Relaxed structures from a DFT study of the reaction SiH2Cl2* → SiHCl2* + H* on Si-terminated tetragonal WSi2(112) precovered with 4.8 CH3 per nm²

They can include metastable forms and reference structures, such as a clean host or a free molecule. Learned potentials proposed many of the starting structures, and made any amorphous part.

A slab (C6H18Si60W24), relaxed in rev-vdW-DF2 with the first 48 atoms held:
108
Lattice="12.8777 0 0 -3.2607 9.6582 0 0 0 27.5" pbc="T T F"
Si 3.079 3.092 6
Si 9.518 3.092 6
Si -0.154 6.311 6
Si 6.285 6.311 6
Si 3.051 9.531 6
Si 9.49 9.531 6
Si 5.51 2.3 6.67
Si 11.949 2.3 6.67
Si 2.276 5.519 6.67
Si 8.715 5.519 6.67
Si -0.957 8.739 6.67
Si 5.482 8.739 6.67
W 1.479 1.485 7.322
W 7.918 1.485 7.322
W 4.685 4.705 7.322
W 11.124 4.705 7.322
W 1.451 7.924 7.322
W 7.89 7.924 7.322
Si 3.887 0.671 7.973
Si 10.326 0.671 7.973
Si 0.654 3.89 7.973
Si 7.093 3.89 7.973
Si 3.86 7.109 7.973
Si 10.299 7.109 7.973
Si 3.085 3.098 8.643
Si 9.524 3.098 8.643
Si -0.148 6.317 8.643
Si 6.29 6.317 8.643
Si 3.057 9.537 8.643
Si 9.496 9.537 8.643
W 5.493 2.283 9.294
W 11.932 2.283 9.294
W 2.26 5.503 9.294
W 8.699 5.503 9.294
W -0.973 8.722 9.294
W 5.465 8.722 9.294
Si 1.462 1.468 9.946
Si 7.901 1.468 9.946
Si 4.668 4.688 9.946
Si 11.107 4.688 9.946
Si 1.435 7.907 9.946
Si 7.874 7.907 9.946
Si 3.893 0.676 10.616
Si 10.332 0.676 10.616
Si 0.66 3.896 10.616
Si 7.099 3.896 10.616
Si 3.866 7.115 10.616
Si 10.304 7.115 10.616
W 3.086 3.1 11.259
W 9.525 3.1 11.259
W -0.147 6.319 11.259
W 6.291 6.319 11.259
W 3.058 9.539 11.259
W 9.497 9.539 11.259
Si 5.509 2.301 11.888
Si 11.948 2.301 11.888
Si 2.276 5.521 11.888
Si 8.715 5.521 11.888
Si -0.958 8.74 11.888
Si 5.481 8.74 11.888
Si 1.454 1.463 12.794
Si 7.893 1.462 12.793
Si 4.659 4.682 12.794
Si 11.099 4.682 12.793
Si 1.426 7.901 12.793
Si 7.865 7.901 12.794
W 3.906 0.691 13.139
W 10.345 0.691 13.139
W 0.673 3.91 13.139
W 7.112 3.91 13.139
W 3.878 7.13 13.139
W 10.318 7.129 13.139
Si 3.045 3.059 13.871
Si 9.484 3.06 13.871
Si -0.188 6.279 13.871
Si 6.25 6.279 13.871
Si 3.017 9.499 13.871
Si 9.456 9.499 13.871
Si 5.553 2.348 14.509
Si 11.99 2.349 14.508
Si 2.319 5.567 14.509
Si 8.757 5.568 14.508
Si -0.915 8.788 14.509
Si 5.524 8.787 14.509
C 5.546 2.336 16.413
C 11.981 2.339 16.412
C 2.313 5.557 16.413
C 8.748 5.559 16.412
C -0.924 8.777 16.412
C 5.517 8.777 16.412
H 2.088 0.126 16.783
H 8.525 0.126 16.782
H 4.824 1.61 16.814
H 11.26 1.614 16.815
H 0.112 2.089 16.778
H 6.554 2.084 16.778
H 5.293 3.342 16.784
H 11.727 3.346 16.781
H 1.589 4.834 16.817
H 8.022 4.837 16.815
H 3.321 5.302 16.777
H 9.755 5.304 16.779
H 2.065 6.565 16.783
H 8.499 6.567 16.78
H -1.647 8.054 16.816
H 4.794 8.052 16.816
H 0.085 8.523 16.778
H 6.525 8.525 16.778
